First-principles data

According to PBEsol, Si: the Si(001) surface with 1 Si and 4 H added, structure 1b87ad has a net change in energy since the start of -0.81 eV.